With PET-OMat-S (machine-learned potential), we obtain for CrTa₄NbSi₆ (P2/m) a bulk modulus B_0 of 131 GPa.
With DFT (LDA), we obtain for CoCN2 (P63/mmc) a bulk modulus B_0 of 208 GPa.
Calculations on rock salt GaAs (Fm-3m) (in the GaP lattice) with PET-MAD-S 1.6 (machine-learned potential) yield a bulk modulus B_0 of 147 GPa. Experimentally, unstrained GaAs (F-43m) has a bulk modulus of 75.5 GPa.
With MACE-MPA-0 (machine-learned potential), we obtain for AuSnCo₆In₄ (P3m1) a bulk modulus B_0 of 87 GPa.